First-principles data

Mo₂P₃ (space group P6̄m2), +0.75% isotropic strain within the (0001) plane; HSE06; average DOS within approximately ±0.2 eV of the Fermi level 0.148 states/eV per atom; E_strain 1.702 meV per atom; avg. in-plane stress (+ = tension) 2.329 GPa
Ni₂SbSn (space group R3̄m); PBEsol (remark: without LO-TO splitting); top zone-centre optical mode 175 cm⁻¹
Mg₃S₈Zn₅ (space group P3m1); PET-OMat-S (machine-learned potential); average volume per atom 21.3 Å³/atom
HgMg₃Se₃Te (space group P3m1), +2.4% isotropic strain within the (112̄0) plane; r2SCAN; theoretical band gap 0.72 eV
H₅KNa₄ (space group R3̄m); r2SCAN; heat of formation -0.26 eV per atom
O₄SiZn₂-II; r2SCAN; heat of formation -2.25 eV per atom; vs lab value: O4SiZn2 (R-3): formation enthalpy = -1636.7 kJ/mol (298 K)
AlBaMgSn₂ (space group I4̄m2); r2SCAN; min. optical phonon freq. at Γ (imag. as negative) 45.22 cm⁻¹
N₂Ti₃W (space group Imma); HSE06; average DOS within approximately ±0.4 eV of the Fermi level 0.463 states/eV per atom
Ge₄SiSn (space group Imm2), pressure: 3 GPa; HSE06; distance from tin to the furthest atom in its first coordination sphere 2.570 Å; relative volume change -3.880 %
GeO₄Sn (space group I4̄m2); rSCAN; average volume per atom 12.0 Å³/atom
PtS₄Se₂V₂ (space group C2/m); r2SCAN+D3(BJ); heat of formation -0.77 eV per atom
SnWMoTe6 (space group Cm); r2SCAN+rVV10 (remark: without LO-TO splitting); top zone-centre optical mode 258 cm⁻¹
TlSe-type GaInTe₂, -2% isotropic strain within the (110) plane; r2SCAN; average volume per atom 30.1 Å³/atom
InLaS₂ (space group R3̄m); HSE06; theoretical lowest direct bandgap 0.617 eV; m_h* (harmonic average over directions) 0.400 m0
HfTaIn4 (space group P4/mmm), +1% biaxial strain in the (001) plane; r2SCAN; average DOS within approximately ±0.2 eV of the Fermi level 0.463 states/eV per atom; E_strain 2.334 meV per atom; avg. in-plane stress (+ = tension) 1.678 GPa
BZr (space group Cmcm); r2SCAN; average volume per atom 13.6 Å³/atom